Calculated properties

[r2SCAN] hexagonal Ta5N6 [P6_3/mcm], fluorine interstitial, HF and H2 partial pressures of 1 bar each, compound formation neglected (remark: not checked against measurements; the real crystal is probably full of vacancies, unlike this ideal one): log₁₀ solubility of F (F/host atomic ratio) at 100 °C = -38.1, log₁₀ solubility of F (F/host atomic ratio) at 400 °C = -23.4, log₁₀ solubility of F (F/host atomic ratio) at 800 °C = -16.5